{"formula": "low-cristobalite SiO2(101) carrying 4.9 single silanol (≡Si–OH) sites per nm²", "case": "etch step (*O)3SiH + HCl(g) → (*O)2SiHCl + *OH (HCl breaking the Si-O back bond), in-plane cell area of 1.63 nm²", "xc": "r2SCAN+rVV10", "remark": "so low a frequency is only rough", "lower limit for the imaginary reaction-coordinate frequency of the activated complex [cm⁻¹]": 81}